Simulation summary

compound	symmetry	system	functional	work function [eV]
hafnium germanide HfGe	Pnma	(211) face	r²SCAN	3.90
HoPd3S4	Pm-3n	(111) surface	r²SCAN	4.76
(110) intermetallic WNi₃ surface	I4/mmm	treated as non-magnetic	r²SCAN	4.86
(110) PtS-type platinum(II) oxide surface	-	-	PBEsol	6.00
(011̄2) intermetallic Fe₆Ga₂Al surface	P3̄m1	-	r²SCAN	4.28
lanthanum tungsten nitride La₂WN₃	C2/m	(010) face	r²SCAN	1.95
Al2Ti5N3	R-3m	(01-18) surface	r²SCAN	3.47
MnPtAl	P63/mmc	(10-12) surface	r²SCAN	4.50
(110) intermetallic Sc₂AgAl surface	P4/mmm	-	r²SCAN	3.71
scandium bismuth selenide Sc₅Bi₄Se	I4/mmm	(112) face	r²SCAN+rVV10	4.02
sodium platinum boride NaPt₃B	P6/mmm	(101̄2) face	r²SCAN	4.35
calcium zinc silicide Ca₂Zn₅Si	Cmcm	(132) face	r²SCAN	3.70